Simulation summary

- Zr6AuP2 (P-62m): PET-OMat-S (machine-learned potential) formation energy per atom -0.77 eV atom⁻¹
- AuRbCsP (Ama2): PBEsol formation energy per atom -0.45 eV atom⁻¹
- AuBiOS (Cmme): OFR2 formation energy per atom -0.69 eV atom⁻¹
- AlPtTa (F-43m): LDA (remark: doubtful: it includes the strain energy of another functional's geometry) formation energy per atom -0.66 eV atom⁻¹
- In₂Co₃Ge₂ (Immm): HSE06 formation energy per atom 0.24 eV atom⁻¹
- AgIrCa₂C (P4/mmm): vdW-DF-cx formation energy per atom -0.29 eV atom⁻¹
- RuNiMo (P-6m2): HSE06 formation energy per atom 0.31 eV atom⁻¹
- PdRb₂F₃Br (Amm2): AM05 formation energy per atom -1.86 eV atom⁻¹
- Zn₄CdS₄Te (R3m): PBEsol formation energy per atom -0.65 eV atom⁻¹
- K2Pt3Se4 (Fmmm): revTPSS formation energy per atom -0.61 eV atom⁻¹
- Pd₈VTi (P4/m): r²SCAN formation energy per atom -0.37 eV atom⁻¹
- Al₁₀TaW (P312): WC formation energy per atom -0.17 eV atom⁻¹
- Li₈SF₆ (R-3): r2SCAN+D4 formation energy per atom -2.76 eV atom⁻¹
- pyrite-type platinum diphosphide: PBEsol formation energy per atom -0.79 eV atom⁻¹
- PtAuTiMg (F-43m): PBEsol formation energy per atom -0.65 eV atom⁻¹
- Cd₃MgSeTe₃ (Amm2): PBEsol formation energy per atom -0.52 eV atom⁻¹
- Hg₄MgSTe₄ (I-4m2): optB86b-vdW (remark: doubtful: it includes the strain energy of another functional's geometry) formation energy per atom -0.23 eV atom⁻¹
- AgCu2I4 (I-4): PET-OMat-S (machine-learned potential) formation energy per atom -0.31 eV atom⁻¹
- Mo₂Ta₂CN (P-3m1): PET-MAD-S 1.6 (machine-learned potential) formation energy per atom -0.42 eV atom⁻¹
- Cu₂ScYO₂S₂ (P4mm): SevenNet-0+D3(BJ) (machine-learned potential) formation energy per atom -2.06 eV atom⁻¹
- In₂PdHf (P4/mmm): r²SCAN formation energy per atom -0.43 eV atom⁻¹
- ordered PbGe₀.₅Si₂.₅ (P3m1): PET-OMat-S (machine-learned potential) formation energy per atom 0.33 eV atom⁻¹
- LuLaH₄ (P4/mmm), 1/1 SL: PBEsol formation energy per atom -0.69 eV atom⁻¹
- Ga₄BP₅ (I-4m2): PET-MAD-S 1.6 (machine-learned potential) formation energy per atom -0.38 eV atom⁻¹